Simulation summary

1. ZrTi2Re8Al [P3m1]: MACE-MPA-0 (machine-learned potential) average volume per atom 16.6 Å³/atom
2. tetragonal MnRh2Sb (100) surface, 8.2 Å film: r2SCAN mean distance to the closest neighbouring atom 2.652 Å, film thickness measured between the outermost atomic centers 6.564 Å, shortest interatomic distance d_min 2.566 Å
3. MgCuP (10-10) surface [P63mc], 6.8 Å film: HSE06 computed lowest direct bandgap 1.069 eV
4. Y8P4TeSe3 [Imm2]: PET-MAD-S 1.6 (machine-learned potential) bulk modulus 67 GPa
5. Ir7Rh2 (11-20) surface [P-31m], 4.7 Å film: r2SCAN+D3(BJ)+SOC D(E) averaged from about 0.2 eV below to about 0.2 eV above E_F 1.421 states/eV per atom
6. TiTaAlN (11-20) surface [P-6m2], 7.5 Å film: PBEsol work function Φ 3.60 eV
7. CoPd2Ni [R3m]: r2SCAN D(E) averaged from about 0.4 eV below to about 0.4 eV above E_F 1.038 states/eV per atom, electron spin polarization in an energy window around E_F -63.66 %, maximum site-projected spin moment 2.071 μB
8. Hg2Zn5S6Te [R3m], neutral V_Zn (site 5 of 5), 42-atom cell, from the pure elements: LDA (remark: doubtful: it includes the strain energy of another functional's geometry) ΔE_f 1.91 eV